Simulation summary

HISS predicts that a vacancy on the O sublattice neighboring substitutional S on the O site in baddeleyite-type HfO2 (O sites: CN = 3 to Hf, d_avg = 2.08 Å, and CN = 3 to Hf, d_avg = 2.08 Å, M = 0 μB (q = +2), 1 μB (q = +1), metastable at q = +1) (remark: it has rearranged away from the named sites; such values missed their lab check) has a vertical emission energy if radiative (electron capture at charge +2) of 0.50 eV and a vertical photoionization energy (electron release from charge +1) of 2.85 eV. DFT (r2SCAN) predicts that N on O's site next to Si on Ga's site in InGaZnO4 (P2/m) (with its cations ordered, on the O site with 2 Ga + 2 Zn neighbours at a mean 2.03 Å, net spin 1 μB at charge +3 and 0 μB at charge +2) (remark: the pair isn't bound at some charges; one charge would lose its carrier to a band; such energies were too low in their lab check) has a vertical emission energy if radiative (electron capture at charge +3) of 0.55 eV and a vertical photoionization energy (hole release from charge +3) of 1.24 eV. hybrid DFT (HSE06) gives C on O's site in hexagonal La2O3 (P-3m1) (net spin 0 μB at charge +4 and 1 μB at charge +3, in a metastable form at charge +4) (remark: one charge is never the lowest (negative U); such energies were too low in their lab check) a vertical emission energy if radiative (electron capture at charge +4) of 1.27 eV and a vertical photoionization energy (electron release from charge +3) of 3.85 eV. hybrid DFT (HSE06) gives substitutional Os on the Ti site in rutile TiO2 (P42/mnm) (total magnetic moment 1 μB for q = -1 and 0 μB for q = -2) (remark: the spin is unsure; depends on the cell's size; the host also self-traps holes; such energies were too low in their lab check) a vertical emission energy if radiative (hole capture at charge -2) of 2.54 eV. hybrid DFT (HSE06) gives substitutional Ba on the Zr site in baddeleyite (ZrO2) (total magnetic moment 2 μB for q = +2 and 1 μB for q = +1) (remark: the same atoms are lower as another defect; such energies were too low in their lab check) a vertical emission energy if radiative (electron capture at charge +2) of 3.28 eV. hybrid DFT (HSE06) predicts that a vacancy on the O sublattice neighboring substitutional C on the O site in alpha-Al2O3 (R-3c) (total magnetization (μB): 1 for q = -1, 0 for q = -2, metastable minimum for q = -2) (remark: such energies were too low in their lab check) has a vertical emission energy if radiative (electron capture at charge -1) of 1.27 eV, a vertical photoionization energy (electron release from charge -2) of 3.91 eV, a vertical emission energy if radiative (hole capture at charge -2) of 4.20 eV and a vertical photoionization energy (hole release from charge -1) of 6.84 eV. DD-r2SCAN predicts that Li on Ga's site next to Zn on Ga's site in wurtzite GaN (P63mc) (net spin 1 μB at charge -2 and 0 μB at charge -3) (remark: the pair isn't bound at some charges; such values missed their lab check) has a vertical emission energy if radiative (electron capture at charge -2) of 0.63 eV, a vertical photoionization energy (electron release from charge -3) of 2.05 eV, a vertical emission energy if radiative (hole capture at charge -3) of 1.64 eV and a vertical photoionization energy (hole release from charge -2) of 3.06 eV. DFT (r2SCAN) gives a substitutional B dopant neighboring a substitutional Au dopant in Si (total magnetic moment 2 μB for q = 0 and 3 μB for q = -1) (remark: the spin is unsure; the pair isn't bound at some charges; such energies were too low in their lab check) a vertical emission energy if radiative (electron capture at charge 0) of 0.29 eV, a vertical photoionization energy (electron release from charge -1) of 0.40 eV, a vertical emission energy if radiative (hole capture at charge -1) of 0.37 eV and a vertical photoionization energy (hole release from charge 0) of 0.48 eV.